{"compound": "EuSc(BO3)2", "space_group": "R-3", "method": "r2SCAN meta-GGA", "in-plane (ab) electron effective mass [m_e]": 9.9, "electron effective mass along c [m_e]": 16}
{"compound": "Nb9Co2S6", "space_group": "P-62m, no. 189", "method": "r2SCAN meta-GGA", "logarithmic volume derivative of the magnetic moment": 1.46, "modulus of hydrostatic compression [GPa]": 121}
{"compound": "BaCrSeO6", "space_group": "C2", "method": "r2SCAN meta-GGA", "NN Se–O separation [Å]": 1.79, "NN Cr–O separation [Å]": 1.83, "NN Ba–O separation [Å]": 2.66}
{"compound": "PtBa6P", "space_group": "C2/m, no. 12", "method": "r2SCAN+rVV10", "⟨q_Bader⟩(Ba) [e]": 0.64, "⟨q_Bader⟩(Pt) [e]": -1.92, "⟨q_Bader⟩(P) [e]": -1.95}